Calculated properties

| Compound | Space group | System | Method | Remark | Result |
|---|---|---|---|---|---|
| orthorhombic AlZn2YSi | Imm2 | - | DFT (r2SCAN) | - | D(E) averaged from about 0.2 eV below to about 0.2 eV above E_F 0.314 states/eV per atom; Drude ħω_p (rms average over x, y and z) 3.234 eV; ρ_0λ averaged over transport directions 26.55 10⁻¹⁶ Ω m² |
| orthorhombic AlCu2 | Cmmm | - | LDA (VWN) | - | D(E) averaged from about 0.2 eV below to about 0.2 eV above E_F 0.245 states/eV per atom |
| tetragonal AuTa2 | I4/mcm | on the lattice of Zr2Au | mTASK | - | D(E) averaged from about 0.2 eV below to about 0.2 eV above E_F 0.866 states/eV per atom |
| tetragonal In5PdZr | P4/mmm | - | mBEEF | - | D(E) averaged from about 0.2 eV below to about 0.2 eV above E_F 0.409 states/eV per atom |
| rhombohedral CuMg3Ca2 | R-3m | - | OFR2 | - | D(E) averaged from about 0.2 eV below to about 0.2 eV above E_F 0.675 states/eV per atom |
| orthorhombic Cu3Mo | Pmmm | - | DFT-LDA | doubtful | D(E) averaged from about 0.2 eV below to about 0.2 eV above E_F 0.629 states/eV per atom |
| MgHf2Sn | P4/mmm | - | DFT (PBEsol) | - | D(E) averaged from about 0.2 eV below to about 0.2 eV above E_F 0.777 states/eV per atom; mean carrier speed at the Fermi energy 4.359 10⁵ m/s; Voigt–Reuss–Hill shear modulus 52.86 GPa; E_VRH 134.4 GPa; elastic constant C11 140.7 GPa; elastic constant C12 82.39 GPa |
| tetragonal Zn6CoSr | P4/mmm | - | r2SCAN+rVV10 | - | D(E) averaged from about 0.2 eV below to about 0.2 eV above E_F 0.453 states/eV per atom; spin polarization near E_F -7.84 %; maximum site-projected spin moment 1.675 μB |
| orthorhombic Ge2Sn4SiC | Amm2 | +1.6% uniaxial strain along [100], other dimensions held | DFT (r2SCAN) | - | D(E) averaged from about 0.2 eV below to about 0.2 eV above E_F 0.168 states/eV per atom; strain energy 2.085 meV atom⁻¹; uniaxial tensile stress (negative in compression) 1.692 GPa |
| orthorhombic Pd2In4MgSr | Immm | - | r2SCAN+SOC | - | D(E) averaged from about 0.2 eV below to about 0.2 eV above E_F 0.375 states/eV per atom |
| trigonal Cd3Sb2 | P-3m1 | - | rev-vdW-DF2 | - | D(E) averaged from about 0.2 eV below to about 0.2 eV above E_F 0.351 states/eV per atom |
| LiSr2NS | P4/mmm | on the lattice of LiCa2NS | DFT (PBEsol) | - | D(E) averaged from about 0.2 eV below to about 0.2 eV above E_F 0.115 states/eV per atom |
| tetragonal NiCrBaAs2 | I-4m2 | +3.6% biaxial strain in the (100) plane | hybrid DFT (HSE06) | doubtful | D(E) averaged from about 0.2 eV below to about 0.2 eV above E_F 0.199 states/eV per atom; spin polarization near E_F 99.59 %; maximum site-projected spin moment 3.400 μB |
| 4H-silver | P6_3/mmc | +2% biaxial strain in the (0001) plane, other dimensions held | MN12-SX | - | D(E) averaged from about 0.2 eV below to about 0.2 eV above E_F 0.248 states/eV per atom; mean carrier speed at the Fermi energy 15.42 10⁵ m/s |
| hexagonal CdBaGe | P6_3/mmc | - | DFT-LDA | - | D(E) averaged from about 0.2 eV below to about 0.2 eV above E_F 0.229 states/eV per atom |
| Ta4MoC4 | I4/m | - | DFT-LDA | - | D(E) averaged from about 0.2 eV below to about 0.2 eV above E_F 0.251 states/eV per atom |
| cubic InScPbCa | F-43m | - | hybrid DFT (HSE06) | - | D(E) averaged from about 0.2 eV below to about 0.2 eV above E_F 0.528 states/eV per atom; mean carrier speed at the Fermi energy 7.572 10⁵ m/s |
| monoclinic InGeBi | Cm | - | optB88-vdW | - | D(E) averaged from about 0.2 eV below to about 0.2 eV above E_F 0.542 states/eV per atom; mean carrier speed at the Fermi energy 9.873 10⁵ m/s |
| Sc2Zr2Cd | I4/mmm | - | hybrid DFT (HSE06) | - | D(E) averaged from about 0.2 eV below to about 0.2 eV above E_F 0.911 states/eV per atom |
| hexagonal niobium carbide (NbC) | P-6m2 | - | DFT (r2SCAN) | - | D(E) averaged from about 0.2 eV below to about 0.2 eV above E_F 0.791 states/eV per atom; mean carrier speed at the Fermi energy 3.701 10⁵ m/s |
| tetragonal IrCoLuGe2 | I-4m2 | -1.5% biaxial strain in the (001) plane | hybrid DFT (HSE06) | - | D(E) averaged from about 0.2 eV below to about 0.2 eV above E_F 0.224 states/eV per atom; strain energy 6.665 meV atom⁻¹; mean in-plane stress σ_∥ (positive = tensile) -4.410 GPa |
| Zr3Bi2 | R-3m | on the lattice of Ti3Bi2 | DFT (PBEsol) | - | D(E) averaged from about 0.2 eV below to about 0.2 eV above E_F 0.490 states/eV per atom |
| tetragonal Rh2BaGe2 | I4/mmm | on the lattice of BaAg2Ge2 | BEEF-vdW | - | D(E) averaged from about 0.2 eV below to about 0.2 eV above E_F 0.896 states/eV per atom |
| cubic Co4IrTa | F-43m | - | PBEsol+SOC | - | D(E) averaged from about 0.2 eV below to about 0.2 eV above E_F 1.565 states/eV per atom; maximum site-projected spin moment 1.353 μB; max. abs. orbital moment on a single atom 0.094 μB |